{"formula": "interstitial F atom at the Ru(0001)/CoSi₂(111) coincidence interface with Si termination on the CoSi₂ side", "case": "ground-state site, 1 solute atom / 0.86 nm², 7:13 surface-cell match, in-plane rotation 5.2°, strain in Ru 2% and 2%", "xc": "DFT-r2SCAN", "remark": "an idealized interface, with no sites tried inside the Ru", "Voronoi volume of the F solute [Å3]": 16.1}